CuScS<sub>2</sub> in P2<sub>1</sub>/m, monoclinic was studied in r²SCAN, where its crystal density equals 3.80 g/cm³, its energy above the lowest-energy combination of other phases equals 50 meV atom⁻¹ and its cohesive energy equals 4.90 eV atom⁻¹.